With r²SCAN+rVV10, we obtain for the etch step (*N)2(*NH)SiH + HF(g) + HF(g) → (*N)2SiHF···*NH2 + HF(g) (HF adding across the Si-N back bond (to *NH), with a second HF as the proton's relay) on β-Si$_{3}$N$_{4}$(0001) at 6.0 Si-H/nm² plus 6.0 NH/nm² (1.50 nm² cell) a final-state length of the newly formed Si–F bond of 1.68 Å and a final-state length of the newly formed N–H bond of 1.02 Å.

Calculations on the etch step (*N)(*O)2SiF + HF(g) → (*N)(*O)SiF2 + *OH (HF breaking the Si-O back bond) on non-crystalline Si$_{2}$N$_{2}$O with functional groups at areal densities of 1.7 nm⁻² (NH$_{2}$), 3.4 nm⁻² (OH) and 3.4 nm⁻² (NH) (at the Si that starts bonded to F at 1.59, O at 1.62, O at 1.62 and N at 1.70 Å, whose 1.62 Å bond breaks, 1.18 nm² cell) with r²SCAN+rVV10 (remark: its edge-sharing tetrahedra may be unusually reactive; one patch of a glass that a learned potential made; one site of one small amorphous model; the surface is metastable, as it has a lower form) yield a final-state length of the newly formed Si–F bond of 1.59 Å and a final-state length of the newly formed O–H bond of 0.97 Å.

Calculations on the etch step (*Si)2(*SiH)Si• + ClF3(g) → (*Si)2(*SiH)SiF + ClF2(g) (the dangling bond taking F from ClF3) on Si(100)-(2×1), with one H on each dimer atom (1.18 nm² cell) with r²SCAN+rVV10 (remark: a structure isn't fully relaxed) yield a final-state length of the newly formed Si–F bond of 1.62 Å.

Calculations on the etch step (*O)3SiF + HF(g) → (*O)2SiF2 + *OH (HF breaking the Si-O back bond; biaxially strained by +2%) on OH-terminated SiO$_{2}$(101) (α-cristobalite, single silanols, 4.9 OH nm⁻²) (1.70 nm² cell) with r²SCAN+rVV10 yield a final-state length of the newly formed Si–F bond of 1.58 Å and a final-state length of the newly formed O–H bond of 0.96 Å.